Computed values

[LDA on r2SCAN+rVV10 geometries] freestanding ZrO2 membrane with (100) faces and 6 cation layers, derived from the centrosymmetric Pbcn polymorph, indexing cell 5.0 × 5.6 × 5.2 Å, biaxial strain: -1.5%, adsorbates: none (remark: not checked against measurements): parent-crystal energy at the film's strain, referenced to the bulk monoclinic P21/c phase at zero strain = 187.3 meV per cation
[r2SCAN on r2SCAN+rVV10 geometries] a free-standing (001) film of 6 cation layers cut from polar orthorhombic (Pca21) Hf0.5Zr0.5O2, polar axis c, Hf and Zr in alternate planes, at +1.5% biaxial strain, bare, faces named by its polarization as cut (remark: not checked against measurements): parent-crystal energy at the film's strain, referenced to the bulk monoclinic P21/c phase at zero strain = 70.0 meV per cation
[LDA on r2SCAN+rVV10 geometries] polar o-phase (Pca21) HfO2 (010) film with 6 layers of metal ions and vacuum on both sides, unpassivated film, in-plane lattice biaxially strained by +3%, c is the polar axis (remark: not checked against measurements): parent-crystal energy at the film's strain, referenced to the bulk monoclinic P21/c phase at zero strain = 159.2 meV per cation